[HSE06] ordered AlP₀.₇₅As₀.₂₅(112̄0) slab (P3m1), t_film = 3.9 Å: EA = 3.46 eV
[r2SCAN] V₂Ir₃Pt₃ (P6̄m2), Pt_V⁰ defect (site 2 of 2), cell size N_atoms = 24: density of states N(E) averaged over approximately EF ± 0.4 eV = 0.905 states/eV per atom
[HSE06] YCoSi (P4/nmm), neutral Y vacancy, 24-atom cell, from the pure elements (remark: doubtful: it includes the strain energy of another functional's geometry): defect formation energy = 3.48 eV
[SCAN] MgTl2Cl4 (C2/m), (110) surface, 10.8 Å film: calculated Eg (direct) = 4.037 eV
[HSE06] K₄W₂OCl₁₀ (I4/mmm), V_K⁰ defect (10-fold site), 34-atom supercell, referenced to the pure elements (remark: doubtful: it includes the strain energy of another functional's geometry): defect formation energy = 2.47 eV
[PBEsol] Y₄ZnC₂Bi(112̄0) slab (P6̄m2), t_film = 3.6 Å: workfunction = 2.47 eV
[LDA] hexagonal tantalum disilicide, Re_Ta defect, 1 of 18 replaced (remark: doubtful: it includes the strain energy of another functional's geometry): substitution energy E_sub = 0.75 eV
[PET-OMat-S (machine-learned potential)] Ti₃Co₂Al₃ (P6̄2m): Hill shear modulus = 67.28 GPa, VRH Young's modulus = 171.9 GPa, elastic constant C11 = 228.2 GPa, elastic constant C12 = 87.29 GPa, elastic constant C13 = 88.87 GPa, elastic constant C33 = 178.9 GPa
[MACE-MPA-0 (machine-learned potential)] In₂TeS₄ (I4/m), V_Te⁰ defect, 28-atom supercell, referenced to the pure elements: defect formation energy = 0.14 eV
[r2SCAN+D3(BJ)] Hf₂VS₄Te₂ (C2/m), two-dimensional (2D) nanosheet, 1 monolayer (remark: doubtful: it includes the strain energy of another functional's geometry): formation energy per atom = -1.22 eV per atom
[HSE06] Mg₄Pt₂PdAu(101̄0) slab (R3̄m), t_film = 5.2 Å: workfunction = 3.94 eV
[PBEsol] ordered GaTe₀.₅Se₀.₂₅S₀.₂₅, V_Ga⁰ defect (site 5 of 8) in a sheet, 32-atom supercell, referenced to the pure elements: defect formation energy = 2.30 eV
[HSE06] TbAg₂Si₂(100) slab (I4/mmm), t_film = 4.1 Å: workfunction = 3.95 eV
[PBEsol+DMFT] BaSr2Fe2Si4O14 (C2): largest persistent d-electron local moment in the paramagnet = 4.721 Bohr magnetons, max. d-shell μ_inst = 4.746 Bohr magnetons
[rSCAN] ordered Zr₀.₅Ti₀.₅N (P3m1), C_N defect (site 2 of 6), doped with 16.7% carbon: density of states N(E) averaged over approximately EF ± 0.4 eV = 0.335 states/eV per atom
[PBEsol] Co9Se8 (I4/mmm), neutral Co interstitial, 34-atom cell: displacement d_max of the most displaced host atom = 0.172 Å
[HSE06] Au3Sb2 (Pbam), (010) surface, 4.2 Å film (remark: doubtful: it includes the strain energy of another functional's geometry): γ_surf = 0.30 J m-2
[PBEsol] La₄ZrSc₃Bi₂Sb₂ (C2): formation energy per atom = -0.78 eV per atom
[PBEsol] HgZn₂Se₃ (Cc) (remark: without LO-TO splitting): maximum zone-center phonon frequency (no LO-TO splitting) = 222 1/cm
[PBEsol] ordered Cs₀.₂₅Li₀.₇₅Ta₀.₇₅Nb₀.₂₅S₃ (R3̄) (remark: doubtful: the cell and its end members may not have kept one structure): mixing energy relative to CsLi₃Ta₄S₁₂ and CsLi₃Nb₄S₁₂ in the Im3̄ structure = 0.139 meV atom⁻¹
[evGW@r2SCAN] Cd₂InSbO₆ (R3): calculated widest DOS gap near the Fermi level EF = 2.604 eV, calculated occupied-unoccupied gap = 2.604 eV
[PBEsol] Co₄GaSe₈(001) slab (F4̄3m), t_film = 15.0 Å: density of states N(E) averaged over approximately EF ± 0.2 eV = 0.390 states/eV per atom
[optB88-vdW] cinnabar cadmium telluride, Ni_Cd defect, doped with 16.7% nickel (remark: doubtful: the moment doesn't fit the electron count, so bands are partly filled on this k-mesh): net magnetic moment of the simulation cell (spin only) = 0.657 Bohr magnetons, largest single-site spin moment (m_max) = 0.403 Bohr magnetons
[PET-OMat-S (machine-learned potential)] Cu3Al4 (R-3m), (11-20) surface, 5.6 Å film: γ_surf = 1.15 J m-2